Computed values

compound & space group & system & theory & remark & result \\
\hline
RuBi$_{6}$O$_{12}$ & R-3 & - & WC & - & net magnetization 0.10 Bohr magnetons per atom \\
PbAs2O6 & P-31m & on the lattice of PbV2O6 & PBEsol & - & m$_{h}$* (harmonic average over directions) 0.635 m_0 \\
InSH & Pm & under uniaxial strain of -2% in the [001] direction & HSE06+D3 & - & calculated VBM–CBM gap 2.75 eV \\
Cs2ScI5 & P4/mmm & - & HSE06 & - & single-crystal elastic constant C33 29.67 GPa; single-crystal elastic constant C44 1.69 GPa; VRH Poisson's ratio 0.312; polycrystalline P-wave velocity 1.782 km s⁻¹; transverse sound velocity v$_{t}$ of the polycrystalline aggregate 0.932 km s⁻¹; Debye temperature from elastic constants 83.28 K \\
alpha-elemental nitrogen & Pa-3 & under 1.5 GPa & LDA & - & electron effective mass m* 1.16 m_0 \\
copper zinc tin sulphide & I-4 & under uniaxial strain of -2.4% in the [110] direction & revM06 & - & calculated VBM–CBM gap 3.17 eV \\
Sr4ZnCdPb4O2S12 & P-4 & - & HSE12s & doubtful & m$_{h}$* (harmonic average over directions) 0.542 m_0 \\
Sr$_{3}$Li$_{2}$Fe$_{2}$O$_{5}$Se$_{2}$ & I4/mmm & - & PBEsol+U & - & net magnetization 0.71 Bohr magnetons per atom \\
ordered Mg$_{0.5}$Cd$_{0.5}$BeSe$_{2}$ & P3m1 & - & r2SCANh & - & V/N 22.0 Å^3/atom \\
Lu$_{6}$TaO$_{12}$ & R-3 & - & MACE-MPA-0 (machine-learned potential) & - & single-crystal elastic constant C44 68.62 GPa; VRH Poisson's ratio 0.306; polycrystalline P-wave velocity 5.068 km s⁻¹; transverse sound velocity v$_{t}$ of the polycrystalline aggregate 2.680 km s⁻¹; Debye temperature from elastic constants 380.6 K \\
AgCu$_{2}$Bi$_{4}$ & R-3m & under 1.5 GPa & r2SCAN & - & V/N 24.1 Å^3/atom \\
C$_{6}$H$_{5}$FN$_{2}$ & P-1 & under 1.5 GPa & HSE06+D3(BJ) & - & calculated VBM–CBM gap 4.45 eV \\